Relaxed structures from a DFT study of the reaction Ru(C2H5)Cp(CO)2* + O* → Ru(cyclo[CCHCHCHCH])(C2H5)(CO)2* + OH* on Ru(10-15) precovered with 5.9 O per nm²

They can include metastable forms and reference structures, such as a clean host or a free molecule. Learned potentials proposed many of the starting structures, and made any amorphous part.

A slab (O10Ru100), relaxed in rev-vdW-DF2 with the first 50 atoms held:
110
Lattice="14.2115 0 0 -6.4626 11.9131 0 0 0 25" pbc="T T F"
Ru 7.378 0.919 6
Ru 6.086 3.301 6
Ru 4.793 5.684 6
Ru 3.501 8.067 6
Ru 2.208 10.449 6
Ru 0.273 0.148 6.134
Ru -1.02 2.53 6.134
Ru -2.312 4.913 6.134
Ru -3.605 7.296 6.134
Ru -4.897 9.678 6.134
Ru 4.793 1.058 6.803
Ru 3.501 3.441 6.803
Ru 2.208 5.824 6.803
Ru 0.916 8.206 6.803
Ru -0.377 10.589 6.803
Ru 11.899 0.287 6.937
Ru 10.607 2.67 6.937
Ru 9.314 5.053 6.937
Ru 8.022 7.435 6.937
Ru 6.729 9.818 6.937
Ru 2.208 1.198 7.607
Ru 0.916 3.581 7.607
Ru -0.377 5.963 7.607
Ru -1.669 8.346 7.607
Ru -2.962 10.729 7.607
Ru 9.314 0.427 7.741
Ru 8.022 2.81 7.741
Ru 6.729 5.192 7.741
Ru 5.437 7.575 7.741
Ru 4.144 9.957 7.741
Ru -0.377 1.338 8.411
Ru -1.669 3.72 8.411
Ru -2.962 6.103 8.411
Ru -4.254 8.485 8.411
Ru -5.547 10.868 8.411
Ru 6.729 0.567 8.544
Ru 5.437 2.949 8.544
Ru 4.144 5.332 8.544
Ru 2.852 7.714 8.544
Ru 1.559 10.097 8.544
Ru 11.25 1.477 9.214
Ru 9.957 3.86 9.214
Ru 8.665 6.242 9.214
Ru 7.372 8.625 9.214
Ru 6.08 11.008 9.214
Ru 4.144 0.706 9.348
Ru 2.852 3.089 9.348
Ru 1.559 5.471 9.348
Ru 0.267 7.854 9.348
Ru -1.026 10.237 9.348
Ru 8.642 1.61 9.98
Ru 7.392 4.007 10.006
Ru 6.08 6.376 9.988
Ru 4.804 8.759 10.013
Ru 3.502 11.164 10.025
Ru 1.573 0.852 10.107
Ru 0.271 3.236 10.119
Ru -1.012 5.603 10.138
Ru -2.31 8.014 10.139
Ru -3.614 10.378 10.124
Ru 6.084 1.763 10.801
Ru 4.805 4.154 10.791
Ru 3.5 6.509 10.782
Ru 2.192 8.895 10.802
Ru 0.879 11.285 10.813
Ru 13.158 0.972 10.941
Ru 11.903 3.369 10.929
Ru 10.571 5.729 10.944
Ru 9.287 8.121 10.927
Ru 7.99 10.518 10.928
Ru 3.476 1.886 11.64
Ru 2.177 4.273 11.639
Ru 0.853 6.658 11.599
Ru -0.413 9.036 11.632
Ru -1.706 11.383 11.609
Ru 8.001 5.884 11.731
Ru 10.635 1.118 11.761
Ru 9.299 3.546 11.793
Ru 6.722 8.232 11.751
Ru 5.375 10.626 11.826
Ru 0.92 1.993 12.305
Ru -4.3 11.6 12.305
Ru -0.301 4.422 12.368
Ru -1.645 6.826 12.367
Ru -2.96 9.244 12.361
Ru 8.002 1.217 12.494
Ru 6.699 3.606 12.534
Ru 5.364 6.095 12.542
Ru 4.153 8.485 12.481
Ru 2.855 10.714 12.499
Ru 12.631 2.128 13.138
Ru 9.964 6.93 13.145
Ru 8.572 9.39 13.121
Ru 7.435 11.75 13.095
O 9.616 2.117 13.201
Ru 11.278 4.628 13.158
Ru 5.447 1.501 13.29
Ru 4.296 3.878 13.332
Ru 2.905 6.141 13.303
Ru 1.541 8.515 13.34
Ru 0.293 10.954 13.358
O 4.474 10.148 13.608
O -1.261 3.848 14.019
O -4.016 8.77 13.994
O -2.568 6.366 14.081
O 4.548 5.612 14.345
O 5.887 3.159 14.356
O 5.858 0.2 14.596
O 2.001 7.155 14.609
O 0.588 9.578 14.632
